{"compound": "Ni₂CuAgSn₄", "space_group": "P-3m1", "method": "r2SCAN", "atomic volume [Å³ per atom]": 18.8}
{"compound": "Os₂AlSi", "space_group": "Fm-3m", "method": "PBE", "mass per unit volume [g/cm³]": 13.68, "decomposition energy (negative if stable) [meV/atom]": 21, "cohesive energy per atom [eV per atom]": 6.58, "density of states at the Fermi level [per eV per atom]": 0.48}
{"compound": "Ag₃TaTe₄", "space_group": "P-43m", "method": "r2SCAN+rVV10", "ε_s": 7.2}
{"compound": "Li₂GeWO₆", "space_group": "C2", "method": "r2SCAN", "formation energy per atom [eV per atom]": -2.10}
{"compound": "Na2PbCl6", "space_group": "P312", "method": "r2SCAN+rVV10", "atomic volume [Å³ per atom]": 26.3}
{"compound": "Sr₃NbSb₃O", "space_group": "Pnma", "method": "HSE06", "computed bandgap [eV]": 1.27}
{"compound": "TiZn2", "space_group": "Fd-3m", "method": "r2SCAN", "formation energy per atom [eV per atom]": -0.29}
{"compound": "Li15Cu8As6", "space_group": "R-3m", "method": "BEEF-vdW", "atomic volume [Å³ per atom]": 13.7}
{"compound": "La₂GeF₂", "space_group": "P-3m1", "method": "DD-r2SCANH with spin-orbit coupling", "computed bandgap [eV]": 0.79}
{"compound": "TmB₂C₂", "space_group": "P4/mbm", "method": "PBEsol, Reuss's bound at 300 K", "B_R (300 K, PBEsol) [GPa]": 162}
{"compound": "KAlGe₂O₆", "space_group": "P-31m", "method": "a learned potential, on a structure that the potential relaxed and DFT didn't", "MLIP-relaxed volume (no DFT relaxation) [Å³ per atom]": 13.36, "energy of formation ΔE_f from a machine-learned interatomic potential at the geometry optimized with that potential rather than DFT [eV per atom]": -2.386, "energy relative to competing phases from a machine-learning potential, on a geometry optimized with the potential but not with DFT [meV/atom]": 62}
{"compound": "La₃BS₆", "space_group": "Cmc2₁", "method": "a learned potential, harmonic, on a structure that the potential relaxed and DFT didn't", "frequency of the softest zone-centre optic mode with a machine-learning interatomic potential (negative when imaginary) [cm⁻¹]": 58, "highest Γ-point phonon frequency without LO-TO splitting (machine-learning potential) [cm⁻¹]": 614, "lowest phonon frequency at cell-doubling wavevectors from a machine-learning potential (negative if imaginary) [cm⁻¹]": 35, "wavenumber of the largest imaginary mode from a machine-learned force field (written as negative, 0 if absent) [cm⁻¹]": 0, "phonon ω_max (MLIP) [cm⁻¹]": 617, "average phonon frequency from a machine-learning interatomic potential [cm⁻¹]": 233}